Crystal, Symmetry, System, Method, Remark, Phonon mean free path Λ corresponding to a normalized cumulative thermal conductivity of 50% [nm]
IGZO, R3m, "O vacancy, BTE-RTA, 300 K, ordered crystal model, O site in a 1 Zn/3 In coordination shell, defect charge q = +2, N_def = 1×10^20 cm^-3, phonon-electron scattering omitted", r²SCAN + T-matrix and Boltzmann transport, "this method missed its lab check on dopants that give free carriers; the defect's scattering is probably a little low; the real, disordered material conducts heat much less well; a lower structure may have been missed; this charge state may not be the stable one", 200